| Compound | Space group | Case | Method | Remark | Result |
|---|---|---|---|---|---|
| CaFe2O4-type BaLa$_2$O$_4$ | - | Y substitutional on Ba, growth conditions most conducive to defect formation | r2SCAN with HSE06 band edges | further charges may be stable | energy of formation for net charge +1 with the electron chemical potential at the VBM -2.18 eV; energy of formation for net charge -1 with the electron chemical potential at the VBM 6.90 eV |
| NiPt$_3$ | P$\bar{6}$m2 | - | r²SCAN | - | E$_{form}$ -0.02 eV atom⁻¹ |
| Y$_4$Au$_2$O | P2$_1$/m | - | r²SCAN | - | spin polarization at the Fermi level 3 % |
| HfZrPdAu | P4mm | - | r²SCAN | - | electric field gradient V$_{zz}$ at Au -19.1 ×10²¹ V/m²; EFG asymmetry parameter η at the Au site 0.00; magnitude of e²qQ/h at the Au site 253 MHz; highest NQR transition frequency for Au 127 MHz |
| Co$_2$PdPt$_3$ | P4/mmm | - | r2SCAN+SOC | - | magnetic anisotropy ΔE 1.4 meV per magnetic atom; anisotropy field 17 T |
| Rb3LiPtO4 | C2/c | - | r2SCAN shifted to the HSE06 gap | - | E$_{onset}$ (direct absorption, α = 10/μm) 2.30 eV |
| thallium hexachlorostannate | Fm$\bar{3}$m | holes | HSE06+SOC | - | thermoelectric power at 600 K and a carrier density of 1e+18 cm⁻³ 703 uV/K; thermoelectric power at 600 K and a carrier density of 1e+19 cm⁻³ 505 uV/K; thermoelectric power at 600 K and a carrier density of 1e+20 cm⁻³ 310 uV/K; thermoelectric power at 600 K and a carrier density of 1e+21 cm⁻³ 138 uV/K |
| CoIr3 | Pmmm | - | r2SCAN+SOC | - | μ$_{orb}$ of Co (spins ∥ c) 0.076 μ_B |